DFT results

α-cristobalite SiO2(101) with 4.9 single silanols per nm², band of the antisymmetric Si-O stretch of O bonded to two Si (one mode per cell) at the reacting site after the step Si-O-H* + HfCl4 → Si-O-HfCl3* + HCl (earlier: SiCl4 binds at O-H and loses Cl as HCl, then H2O replaces the grafted group's Cl with OH, releasing HCl (three times)), 1.6 nm² cell by PBEsol (remark: such values missed their lab check in r2SCAN+rVV10; the product may have lower forms) => harmonic wavenumber 1168 1/cm
Si(001)-2×1 with all other surface sites capped by H, band of the umbrella of GeH3 bonded to Ge (one mode per cell) at the reacting site after the step Ge2H6(g) → Ge2H5* + H* (at the two atoms of one dimer (bare Ge and bare Ge)), 2.4 nm² cell by rev-vdW-DF2 (remark: the product may have lower forms) => harmonic wavenumber 758 1/cm
bare Ru(0001), band of the rock of CH3 bonded to Al (the higher in wavenumber of 2 such; one mode per cell) at the reacting site after the step AlMe2(OiPr) → AlMe(OiPr)* + Me*, 1.0 nm² cell by rev-vdW-DF2 (remark: such values missed their lab check in r2SCAN+rVV10; the product may have lower forms) => harmonic wavenumber 657 1/cm
hydroxylated monoclinic HfO2(-111), with 2.3 terminal OH and 2.3 bridging OH per nm², band of the O-H stretch of OH bonded to two Hf (2 modes per cell) at the reacting site before the step O-H* + HfCp2Cl2 → O-Hf(C5H5)2Cl* + HCl, 1.3 nm² cell by r2SCAN+rVV10 (remark: such values missed their lab check in r2SCAN+rVV10; other bonds also changed, which the equation doesn't show) => harmonic vibrational frequency (intensity-weighted average) 3761 1/cm, anharmonic frequency (Morse estimate) 3574 1/cm, harmonic frequency of the deuterated isotopologue (D replacing H) 2736 1/cm
hexagonal La2O3 in P-3m1, Si on La's site next to a vacancy of O, charge +1, at a 4-fold site of O, C1 but nearly Cs symmetry, local vibrational mode: the highest of 3 by r2SCAN (remark: its lab check passed, but had no case like this) => harmonic wavenumber 696 1/cm, harmonic wavenumber for ²⁸Si → ³⁰Si isotopic substitution at the Si atom of the defect 687 1/cm
β-Si3N4(0001) surface terminated with 6.0 NH2 and 6.0 NH per nm², band of the bend of NH bonded to two Si (mixed with the rock of NH2 bonded to Si; the lower in wavenumber of 2 such; one mode per cell) at the reacting site before the step N-MoF5* + NH3 → N-MoF4(NH2)* + HF (earlier: MoF6 binds at N-H and loses F as HF; one surface proton had also moved), 1.5 nm² cell by rev-vdW-DF2 (remark: such values missed their lab check in r2SCAN+rVV10) => harmonic wavenumber 803 1/cm
cubic Y2O3 in Ia-3, Hf on Y's site next to Si on Y's site, charge -2, C1 symmetry, local vibrational mode: the only one found about its light atoms, mainly a stretch of O-Si by HSE06 at r2SCAN's lattice (remark: its lab check passed, but had no case like this) => harmonic wavenumber 676 1/cm
cubic boron arsenide, hydrogen interstitial, charge -1, C3v symmetry, local vibrational mode: the 3rd highest of 4, mostly of atoms other than the defect's H, 2-fold degenerate by PBEsol at r2SCAN's lattice (remark: may lie within the host's longitudinal optical band) => vibrational wavenumber in the harmonic approximation using a cell with 64 sites and a single k point 719 1/cm